{"formula": "isolated Ag adatom at the B-type step (triangular microfacet) on Hf(0001)", "xc": "transition-state theory on PBEsol", "remark": "the same calculation in r2SCAN+rVV10 missed its lab check on barriers", "k_terrace per path for hopping (T = 25 °C) [s⁻¹]": 2.4e+10, "k_terrace per path for hopping (T = 100 °C) [s⁻¹]": 5.5e+10}
{"formula": "the reaction SiHCl3* → SiHCl2* + Cl* on Si-terminated Mo3Si(110) precovered with 3.7 PF3 per nm²", "case": "1.35 nm² cell", "xc": "harmonic transition-state theory on r²SCAN+rVV10//rev-vdW-DF2", "remark": "the same calculation in rev-vdW-DF2 missed its lab check on clean surfaces' barriers; a lower path, on which other bonds change too, may exist; any barrier to entering the layer is left out", "log₁₀ of the reaction probability per gas-surface collision at 300 °C, without blocking by the layer": -5.8}
{"formula": "clean Mo(110)", "case": "ordered monolayer of the thiol C7H8S (R-SH → RS* + ½ H2, R = benzyl), 4.09 molecules per nm², 2 per cell", "xc": "rev-vdW-DF2", "remark": "this kind of calculation missed its lab check", "coating thickness t (highest atom of the surface before coating to highest atom of the monolayer, H ignored) [Å]": 6.6}
{"formula": "amorphous InZnO_x (In/Zn = 1/2)", "case": "O atom (bonded to 2 In and 2 Zn; 3.92 Å from the defect) at interstitial H (charge -1; as H on metal; nearest metals Zn at 1.7 Å, Zn at 1.8 Å, In at 2.9 Å, Zn at 3.0 Å and Zn at 3.2 Å)", "xc": "r2SCAN", "remark": "such values missed their lab check; a learned potential made the glass; usually not the lowest form at this charge", "¹⁷O C_Q [MHz]": -2.87, "asymmetry parameter of the nuclear quadrupole interaction": 0.86}
{"formula": "bare (100)-oriented MgO surface", "case": "ordered monolayer of the thiol C10H5F17S (R-SH → RS* + H*, R = 1H,1H,2H,2H-perfluorodecyl, H* on a surface anion), 2.84 molecules per nm², 1 per cell", "xc": "r²SCAN+rVV10 on rev-vdW-DF2 geometries", "remark": "this kind of calculation missed its lab check; such changes were mostly too negative; protons moved, so the layer isn't quite the equation's product", "Φ_coated − Φ_uncoated (step in E_vac at zero band bending) [eV]": -0.21}
{"formula": "AlAs (F-43m) with O replacing 3.12% of the As atoms (6.8×10²⁰ cm⁻³)", "case": "periodic array of neutral dopants, at the undoped r2SCAN lattice, site symmetry 3m, no spin-orbit coupling", "xc": "TASK on r²SCAN geometries", "remark": "not checked against measurements; other states lie between the host-like edges", "calculated dopant-induced band-gap change ΔE_g between host-derived band edges [eV]": 0.085}
{"formula": "cubic BaF2", "sg": "Fm-3m", "case": "fluorite-type structure, in shear on (001) along [110], other stresses relaxed", "xc": "r2SCAN", "elastic strain energy per atom at a shear strain of 21% [meV atom⁻¹]": 66.9}
{"formula": "amorphous GaZnO_x (Ga/Zn = 1/5)", "case": "Zn atom (bonded to 4 O; 2.51 Å from the defect) at interstitial H (charge -1; as a hydroxyl; nearest metals Zn at 2.4 Å, Zn at 2.5 Å, Zn at 2.5 Å, Zn at 2.8 Å and Zn at 3.1 Å)", "xc": "r2SCAN", "remark": "such values missed their lab check; a learned potential made the glass; it may ionize in a larger cell; metals trap two of the electrons, and in HSE06 such forms are almost never as stable as charge +1", "⁶⁷Zn NQCC (C_Q) [MHz]": -19.3, "asymmetry parameter of the nuclear quadrupole interaction": 0.74}